Calculated properties

At the r2SCAN ΔSCF on HSE06 geometries level, a Si atom (bonded to 4 O at 1.59 to 1.81 Å; 3.1 Å from the defect's centre; 5.0 Å into the amorphous SiO2 from the interface) at a Si dangling bond (backed by three O) (charge +1; 4.0 Å into the amorphous SiO2 from the interface) in a stack of SiO<sub>2</sub>/Si(110) stack (remark: atoms' shifts narrowly missed their lab check; one small model of the interface; atoms move off their sites; a final state kept from drawing electrons into an empty level; the frozen core made Si's shifts 12% too large in test molecules) shows a Si 2p core-level shift (CLS) referenced to the same atom in the defect-free cell of 1.47 eV.